Computed values

When Sc_{Hf}-Sc_{Hf} in monoclinic HfO2 [P21/c] (charge -1, spin 1/2, about C1 symmetry, nucleus: O with 2 Hf at 2.02 to 2.11 Å and 1 Sc at 2.06 Å, 2.77 Å from the atom with the most spin) is calculated with HSE06 (remark: this charge is never the stable one), the smallest-magnitude principal value of the ¹⁷O hyperfine tensor is -0.59 MHz, the principal component of A(¹⁷O) with the second-largest magnitude is -0.77 MHz, the principal component of A(¹⁷O) with the largest absolute value is -15.6 MHz and the core correction A_1c to the ¹⁷O Fermi-contact hyperfine coupling is 4.00 MHz.
We ran r2SCAN on an O atom (neighbours Ga at 1.89 Å (which has 5 O), In at 2.18 Å (6 O), In at 2.24 Å (5 O), In at 2.26 Å (6 O); 3.58 Å from the defect) at an O vacancy holding one H (charge 0; as H on metal; the missing O was bonded to 2 In and 2 Ga; nearest metals In at 1.8 Å, Ga at 2.1 Å, In at 2.5 Å, Ga at 2.9 Å and In at 3.0 Å) in amorphous In-Ga oxide (In:Ga = 2:1) (remark: not checked against measurements; a learned potential made the glass; it may ionize in a larger cell; this form is never the stable one in HSE06) and found that its ¹⁷O isotropic hfcc is -47.1 MHz, its smallest-magnitude principal value of the ¹⁷O hyperfine tensor is -37.8 MHz, its intermediate-magnitude ¹⁷O A-tensor principal component is -37.9 MHz and its principal value of A(¹⁷O) with the largest magnitude is -65.5 MHz.
When O_i in a-InGaZnO4 (quench rate 3 K/ps) (at a site where it rests at charge 0 as a peroxide ion, with O bonded to Ga at 2.01 Å, In at 2.19 Å, In at 2.30 Å, and O bonded to Zn at 1.96 Å, In at 2.42 Å) is calculated with HSE06 (remark: a learned potential made the glass; not checked against measurements, and a related check on crystals missed; one site in one model), the (0/2-) CTL above the VBM is 1.75 eV.
When Ge_{Y}-V_{O} in cubic Y2O3 (charge -2, spin 1/2, on the Y site with 6 O at a mean 2.28 Å, about C1 symmetry, nucleus: O with 3 Y at 2.11 to 2.19 Å, 3.3 Å from the atom with the most spin) is calculated with r²SCAN on HSE06 geometries (remark: in a test radical the isotropic part was over 25% off the all-electron value), the isotropic hyperfine parameter a for ¹⁷O is -12.0 MHz and the anisotropic ¹⁷O hyperfine coupling constant b (A∥ = a + 2b) is -3.06 MHz.
When the Al(OH)2(H2O)-NHAl(OH)2(H2O) + HF2⁻ + NH4⁺ reaction (aqueous, Al-N cleavage, AlN cluster model) (3 more waters included explicitly, 1 mol dm⁻³ etchant with its components already associated, metal first takes up the new ligand) is calculated with PBE0-D3(BJ)/SMD//B3LYP-D4 (remark: this method missed its lab check; the metal has fewer neighbors than in many solids, so may react far more easily than its film; the metal may hold too few waters; ωB97M-V's barriers on metals are below measured ones; forms with a further bridge, which can be much lower, were left out), the ΔG‡ at 25 °C (maximum rise in G from the reactants or any prior minimum) is 52.0 kJ/mol and the log10 of the Eyring rate constant per bond (s⁻¹) at 25 °C and 1 M preassociated etchant is 3.7.
We ran r2SCAN on (110) cleavage of NaCl [Fm-3m] (interlayer spacing 1.98 Å at the cut, mixed Na/Cl termination on both faces) and found that its tensile stress across the cleavage plane when rigidly opened by 0.64 Å is 4.83 GPa.
We ran HISS on a V_{Si} center in zircon-type ZrSiO4 (spin state with total moment 1 μB for defect charge -1 and 0 μB for defect charge -2, metastable form of the defect at charge -2) (remark: one charge is never the lowest (negative U); one vibration describes it poorly; such barriers missed their lab check, and real ones can be far lower) and found that its height of the crossing point above the initial-state minimum in the configuration coordinate diagram, electron capture at q = -1 is 0.43 eV, its Marcus barrier for electron capture in charge state -1 is 0.08 eV, its classical barrier to hole trapping by the defect in charge state -2, from configuration-coordinate curves is 1.64 eV and its ΔE_b for h⁺ capture (Marcus), initial charge state -2 is 0.66 eV.
When the etch step (*N)2(*NH)SiF + HF(g) + H2O(g) → (*N)(*NH)SiF2 + *NH + H2O(g) (HF breaking the Si-N back bond (to *N), with H2O as the proton's relay) on β-Si3N4(0001) with F and NH coverages of 6.0 and 6.0 nm⁻² (in-plane cell area of 1.50 nm²) is calculated with rev-vdW-DF2//r²SCAN+rVV10 (remark: not checked against measurements), the ΔE_ads of the co-adsorbed reactant pair (negative if favorable) is -0.91 eV, the energy of the separated products relative to the separated reactants is 0.23 eV, the reaction energy ΔE at the most favourable site found (isolated reactants to isolated products) is -0.19 eV and the energy of reaction from infinitely separated reactants to surface-bound products prior to desorption is -0.18 eV.
When an In atom (bonded to 6 O; 3.39 Å from the defect) at an O vacancy holding one H (charge +1; as H on metal; the missing O was bonded to 1 In and 2 Ga; nearest metals Ga at 1.7 Å, In at 2.0 Å, Ga at 2.6 Å, Ga at 3.3 Å and In at 3.4 Å) in amorphous In-Ga oxide (In:Ga = 1:2) is calculated with HSE06 on r²SCAN geometries (remark: such values missed their lab check, which had only other elements; a learned potential made the glass), the ¹¹⁵In nuclear quadrupole coupling constant (C_Q) is 242 MHz.
When an O atom (of a hydroxyl; neighbours Zn at 1.93 Å (which has 4 O), Ga at 1.94 Å (6 O); H at 0.973 Å; 0.97 Å from the defect) at interstitial H (charge -1; as a hydroxyl; nearest metals Zn at 2.3 Å, Ga at 2.4 Å, Zn at 2.9 Å, Ga at 2.9 Å and Ga at 3.1 Å) in non-crystalline Ga-Zn oxide of metal composition Ga:Zn = 2:1 is calculated with LAK ΔSCF on r²SCAN geometries (remark: a learned potential made the glass; metals trap two of the electrons; includes a lasting rearrangement of the glass; without the cell's charged background, about 0.2 eV higher per unit of positive charge), the oxygen 1s core-level binding energy minus its mean value in the film without defects is 0.79 eV.
When a Bi_{Hf} center in HfSiO4 [I41/amd] (charge 0, spin 1/2, about D2d symmetry, nucleus: Hf with 8 O at 2.09 to 2.26 Å, 6.6 Å from the atom with the most spin, mean of 4 alike) is calculated with PBEsol on HSE06 geometries, the Voronoi spin population of the atom is 0.001 electrons.
When S in place of Ti at the coincidence-lattice heterointerface of C54 TiSi2(001) and N-terminated wurtzite AlN(000-1) (one solute in every 0.79 nm², 4:9 surface cells coincident, 0.1° twist, AlN lattice strained by 2.5% and 1.9%, axes ordered from a (shortest) to c (longest)) is calculated with r2SCAN (remark: not checked against measurements; an idealized interface, with no sites tried inside the AlN; the solute relaxes over 1 Å off that site), the E_seg at the most stable segregation site, relative to a substitutional site in bulk TiSi2 (negative if bound) is -2.44 eV.
We ran HSE06 on the oxygen-vacancy–hydrogen complex near the interface of Al2O3-capped GaN(0001) (1.1 Å into amorphous Al2O3 from interface 1 (Ga face, (0001), of GaN)) (remark: one site in one model; includes a wider rearrangement of the stack; a lower structure may be missing; not checked against measurements) and found that its passivation energy referenced to molecular H2 (negative = exothermic, E_F at mid-gap of GaN) is -0.33 eV.
We ran r²SCAN+rVV10 on the band of the C-C stretch of CH3 bonded to C (mixed with the torsion of OH bonded to Si; the lower in wavenumber of 2 such; one mode per cell) at the reacting site after the step O-HfCl3* + tBuOH → O-HfCl2(OtBu)* + HCl (earlier: HfCl4 binds at O-H and loses Cl as HCl) on (101) surface of α-cristobalite SiO2 with 4.9 Q³ silanols/nm² (simulation cell of 1.6 nm²) (remark: such values missed their lab check in r2SCAN+rVV10; the product may have lower forms) and found that its harmonic frequency is 780 cm⁻¹.
When N on O's site next to S on O's site in wurtzite ZnO [P63mc] (charge -1, C1 symmetry, local vibrational mode: the 3rd highest of 4) is calculated with PBEsol at r²SCAN's lattice (remark: its lab check passed, but had no case like this), the harmonic vibrational frequency is 617 cm⁻¹.
We ran LAK ΔSCF on r²SCAN geometries on a Zn atom (with a share of the trapped electrons; neighbours O at 1.99, 2.00 and 2.17 Å; nearest metal Ga at 2.44 Å; 1.78 Å from the defect) at an O vacancy holding one H (charge -1; as H on metal; the missing O was bonded to 1 Ga and 3 Zn; nearest metals Ga at 1.6 Å, Zn at 1.8 Å, Zn at 2.1 Å, Zn at 2.7 Å and Ga at 3.2 Å) in non-crystalline Ga-Zn oxide of metal composition Ga:Zn = 1:5 (remark: not checked against measurements; a learned potential made the glass; metals trap two of the electrons, and in HSE06 such forms are almost never as stable as charge +1; without the cell's charged background, about 0.2 eV higher per unit of positive charge) and found that its zinc 2p core-level binding energy minus its mean value in the film without defects is -0.01 eV.
When a C atom (in C2H5; bonded to 3 H and C) of reacted GaEt3 (split into C4H10ClGa (with Cl from the slab, on Cl) and C2H5 (on Ge)) on (2×1)-reconstructed Si0.5Ge0.5(100) with each dimer atom capped by a single Cl (θ = 0.82 nm⁻²) is calculated with HSE06 ΔSCF on r²SCAN+rVV10 geometries (remark: not checked against measurements; one random arrangement of the alloy; other products may be lower), the carbon 1s core-electron binding energy shift (ΔCEBE) relative to the C site bonded to 3 H and one C in gaseous Ga(C2H5)3 is -0.54 eV.
We ran RPBE on rescaled r²SCAN geometries on a Br_{i} center in PtAl2 [Fm-3m] (Br_Pt plus the kicked-out Pt atom, p_Br2 = 1 bar, competing compounds not considered) (remark: not checked against measurements; the lowest interstitial has a host atom off its site, which may take a high barrier to reach; in the undisturbed crystal it would dissolve less, bind to vacancies much more strongly and perhaps move faster) and found that its base-10 logarithm of the solid solubility of bromine at 100 °C in atoms per matrix atom is -23.9, its base-10 logarithm of the solid solubility of bromine at 400 °C in atoms per matrix atom is -14.9 and its base-10 logarithm of the solid solubility of bromine at 800 °C in atoms per matrix atom is -10.7.
When cubic ZnS (F-43m) with In on 3.12% of the Zn sites (8.0×10²⁰ cm⁻³) (periodic array of neutral dopants, at the undoped r2SCAN lattice, no spin-orbit coupling) is calculated with TASK on r²SCAN geometries (remark: not checked against measurements), the calculated centre of gravity of the majority-spin impurity band in the band gap above the top of the valence band is 2.81 eV, the calculated low-energy edge of the spin-majority impurity band (IB) in the forbidden gap, measured from the VB top is 2.66 eV, the calculated in-gap IB maximum, E_max − E_v (majority spin) is 2.85 eV, the in-gap impurity band filling (majority spin) is 100 %, the In site-projected character of the majority-spin impurity band (IB) within the bandgap is 37 % and the in-gap IB weight on the NN atoms of In (majority spin, ↑) is 53 %.
We ran r2SCAN on an In atom (bonded to 6 O; 3.02 Å from the defect) at interstitial H (charge -1; as a hydroxyl; nearest metals In at 2.5 Å, In at 2.6 Å, In at 2.8 Å, In at 2.8 Å and In at 3.0 Å) in amorphous In2O3 (a-In2O3) (remark: not checked against measurements; a learned potential made the glass; it may ionize in a larger cell; metals trap two of the electrons, and in HSE06 such forms are almost never as stable as charge +1; includes a lasting rearrangement of the glass; without the cell's charged background, about 0.2 eV higher per unit of positive charge; with the core hole its sign may differ) and found that its initial-state ΔBE(In 1s) vs. the In mean in the defect-free film is 0.03 eV and its initial-state In 1s core-level shift (CLS) from the same atom's binding energy in the pristine structure is 0.02 eV.
We ran r²SCAN+rVV10 on zinc blende GaN co-doped with 4.17% Zn and 4.17% Sn on the cation sites (0 GPa, Ga44Zn2Sn2N48 quasirandom supercell, single configuration) and found that its effective coordination number of Ga is 4.0, its mean Ga bond length is 1.946 Å, its effective coordination number of Sn is 4.0, its mean Sn bond length is 2.049 Å, its effective coordination number of Zn is 4.0 and its mean Zn bond length is 2.015 Å.
When the etch step *OH + *OH → *O + H2O(g) (H2O forming from OH and a neighbouring OH; once the site has reacted with 2 HCl) on α-Al2O3 (1-102) surface without adsorbates (in-plane cell area of 1.22 nm²) is calculated with r²SCAN+rVV10 (remark: the initial surface may have a lower form), the E_HOMO − E_vac of the slab before reaction is -7.36 eV and the slab LUMO energy vs. vacuum before the reaction step is -2.64 eV.
When a Ni adatom on Ru(10-10) is calculated with RPBE (remark: the same calculation in r2SCAN+rVV10 missed its lab check on metal adatoms; the program warned about an electronic state; the slab's magnetism may be an artefact), the adatom adsorption energy, E_ads = E(slab+atom) − E(slab) − E(atom) is -4.001 eV.
We ran r2SCAN on orthorhombic antipolar Hf0.5Zr0.5O2 (space group No. 61, Pbca) containing gallium on 9.38% and phosphorus on 9.38% of its cation sites (0 GPa, Hf13Zr13Ga3P3O64 quasirandom supercell, single configuration) (remark: not checked against measurements) and found that its shortest edge length of the pseudo-cubic unit cell is 4.994 Å, its b_pc (a_pc ≤ b_pc ≤ c_pc) is 5.127 Å and its longest pseudocubic lattice constant is 5.228 Å.